Computed values

rhombohedral Cs6ZnF8 (R-3) by HSE06 hybrid DFT → calculated direct band gap 7.07 eV, calculated band gap including spin-orbit coupling 7.07 eV
La2Pd2SnP (P-6m2) by r2SCAN meta-GGA → unscreened plasma frequency 3.05 eV, square root of the mean-square Fermi velocity 4.29 ×10⁵ m/s, ρ0λ product 29.6 ×10⁻¹⁶ Ω m², minimum plasma frequency 1.19 eV, largest principal plasma frequency 3.64 eV, ρλ product along the best axis 23.8 ×10⁻¹⁶ Ω m²
monoclinic K3Ca2NpSe6 (C2/m) by r²SCAN+rVV10 → 3p-projected electron count per K site in the occupied bands 6.0, potassium 3p band centre (filled states only, valence band top at zero) -13.06 eV, 6d-projected electron count per Np site in the occupied bands 2.5, 5f-projected electron count per Np site in the occupied bands 3.9, neptunium 5f band centre (filled states only, valence band top at zero) -0.86 eV, 4p-projected electron count per Se site in the occupied bands 5.0
tetragonal LaCu8Al4 (I4/mmm) by r2SCAN meta-GGA → magnitude of e²qQ/h at the Al site 2.93 MHz, highest Al NQR frequency 0.804 MHz
monoclinic Sc2O(TeO3)2 (C2/c) by r2SCAN meta-GGA → average QTAIM atomic volume of Sc 8.8 Å3, average QTAIM atomic volume of Te 19.1 Å3, average QTAIM atomic volume of O 15.7 Å3
LiTaO3 (R-3c) by r2SCAN meta-GGA → ⟨q_Bader⟩(Li) 0.91 e, ⟨q_Bader⟩(Ta) 3.07 e, ⟨q_Bader⟩(O) -1.33 e
C6H8CdCl2N2 (P21/m) by HSE06 hybrid DFT → calculated E_gap 4.21 eV
monoclinic RbK2AcCl6 (P2_1/c) by r²SCAN+rVV10 → 4p-projected electron count per Rb site in the occupied bands 6.0, rubidium 4p band centre (filled states only, valence band top at zero) -8.02 eV, 3p-projected electron count per K site in the occupied bands 6.0, potassium 3p band centre (filled states only, valence band top at zero) -11.00 eV, 6d-projected electron count per Ac site in the occupied bands 1.6, 5f-projected electron count per Ac site in the occupied bands 0.5
trigonal SrV2O6 (P-31m) by r²SCAN shifted to the HSE06 gap → threshold energy for direct absorption of 1 per micrometer 3.06 eV, calculated absorption threshold measured from the band-gap energy 0.06 eV, threshold energy for direct absorption of 10 per micrometer 3.38 eV, linear absorption coefficient (direct transitions, 589 nm) 0.00 per μm, maximum theoretical PV efficiency for a 0.5-micrometer-thick absorber (direct absorption only) 3.8 %
orthorhombic HfZr4N6 (Cmcm) by r2SCAN meta-GGA → N(EF) including spin-orbit coupling 0.24 per eV per atom, binding energy per atom relative to free atoms (SOC included) 7.03 eV/atom
trigonal SrLaZn2Si2 (P-3m1) by r2SCAN meta-GGA → cell volume per atom 23.2 Å^3/atom
tetragonal Ti6NbZn (P4/mmm) by r2SCAN meta-GGA → Ti–Nb nearest-neighbor distance 2.86 angstrom, Ti–Ti nearest-neighbor distance 2.86 angstrom, Ti–Zn nearest-neighbor distance 2.86 angstrom
Mg5Pd4Cu (P4/mmm) by r2SCAN meta-GGA → average QTAIM atomic volume of Mg 5.6 Å3, average QTAIM atomic volume of Pd 26.1 Å3, average QTAIM atomic volume of Cu 23.9 Å3
tetragonal TiRuRhZn (P4mm) by r2SCAN meta-GGA → DOS at EF 0.48 per eV per atom
RhPdPt2 (P4/mmm) by r2SCAN meta-GGA → slope of ln(magnetic moment) vs. ln(volume) 3.88, inverse volume compressibility 230 GPa
rhombohedral BiScF6 (R-3) by r2SCAN meta-GGA → heat of formation -3.37 eV/atom
trigonal ZrPd2P2 (P-3m1) by r2SCAN meta-GGA → abs. cross section per particle volume (small sphere in water, 400–700 nm) 16 μm²/μm³, abs. cross section per particle volume (small sphere in water, 700–1350 nm) 8.8 μm²/μm³
rhombohedral Ca3Pt7Al2 (R-3m) by r2SCAN meta-GGA → Pt–Al nearest-neighbor distance 2.49 angstrom, Pt–Pt nearest-neighbor distance 2.73 angstrom, Ca–Pt nearest-neighbor distance 3.17 angstrom, Ca–Al nearest-neighbor distance 3.19 angstrom
trigonal Rh2PtIn3 (P-3m1) by r2SCAN meta-GGA → reflectance (λ = 450 nm) 38 %, reflectance (λ = 550 nm) 40 %, reflectance (λ = 633 nm) 47 %, reflectance (λ = 650 nm) 47 %
Sr3IrO6 (P21/c) by r2SCAN meta-GGA → max. atomic-sphere spin moment ms 1.19 Bohr magnetons, average spin splitting within 1 eV below the valence band maximum 0.021 eV, average spin splitting in the lowest 1 eV of unoccupied states 0.016 eV, ΔE (lowest non-altermagnetic order minus lowest altermagnetic order) 0.3 meV per magnetic atom
rhombohedral Sc3MnRh4 (R-3m) by r2SCAN meta-GGA → unscreened intraband plasma energy 4.23 eV, unscreened plasma energy (minimum over polarisation directions) 4.14 eV, first (lowest) plasmon energy 10.39 eV, LSPR quality factor −ε′/ε″ (λ = 633 nm) 0.37, solar absorptivity of the opaque material 42 %, daylight transmittance of a 10 nm film 35 %
YHf2Zn9 (R-3m) by r2SCAN meta-GGA → Y-site Vzz -1.14 ×10²¹ V/m², electric field gradient asymmetry η at the yttrium nucleus 0.00, Hf-site Vzz 6.28 ×10²¹ V/m², electric field gradient asymmetry η at the hafnium nucleus 0.00, magnitude of e²qQ/h at the Hf site 511 MHz, highest Hf NQR frequency 110 MHz
orthorhombic CaAuIn (Pnma) by r2SCAN meta-GGA → unscreened intraband plasma energy 3.87 eV, unscreened plasma energy (minimum over polarisation directions) 3.19 eV, first (lowest) plasmon energy 11.64 eV, solar absorptivity of the opaque material 38 %, daylight transmittance of a 10 nm film 23 %, energy width ΔE of the hyperbolic window 0.00 eV
orthorhombic Y3Tl5 (Cmcm) by r2SCAN meta-GGA → energy width ΔE of the hyperbolic window 0.00 eV, avg. Im ε_inter for λ from 800 to 2500 nm 45
tetragonal Cu2MgGeSe4 (I-42m) by HSE06 hybrid DFT → calculated E_gap 1.22 eV
orthorhombic Ba4La4Cu4O9(BO3)3 (Pmm2) by HSE06 hybrid DFT → highest Cu on-site moment magnitude within atom-centered spheres 0.53 Bohr magnetons
tetragonal La2Ir3ZnGe4 (P-4m2) by r2SCAN meta-GGA → unscreened intraband plasma energy 3.83 eV, unscreened plasma energy (minimum over polarisation directions) 2.05 eV, first (lowest) plasmon energy 15.73 eV, LSPR quality factor −ε′/ε″ (λ = 633 nm) 0.19, solar absorptivity of the opaque material 43 %, daylight transmittance of a 10 nm film 36 %
orthorhombic BaMg10Au2 (Fmmm) by r2SCAN meta-GGA → reflectance (λ = 450 nm) 74 %, reflectance (λ = 550 nm) 77 %, reflectance (λ = 633 nm) 78 %, reflectance (λ = 650 nm) 78 %
Li3SbO4 (P2/c) by r2SCAN meta-GGA → Sb-site Vzz 6.47 ×10²¹ V/m², electric field gradient asymmetry η at the antimony nucleus 0.43, magnitude of e²qQ/h at the Sb site 84.9 MHz, highest Sb NQR frequency 24.6 MHz
orthorhombic BaMg2Ga4 (Immm) by r2SCAN meta-GGA → modulus of elasticity in shear 17.9 GPa, Young's modulus E 47.4 GPa, Poisson's coefficient ν 0.33, crystallographic density Dx 4.61 g/cc, inverse volume compressibility 45.5 GPa, AU 5.1
tetragonal Pt2NiSn (I4/mmm) by r2SCAN meta-GGA → average QTAIM atomic volume of Pt 17.9 Å3, average QTAIM atomic volume of Ni 11.1 Å3, average QTAIM atomic volume of Sn 13.8 Å3
FrFeI3 (C2/c) by r²SCAN+U+rVV10 → Fe-site μ_spin magnitude (incl. SOC) 3.63 Bohr magnetons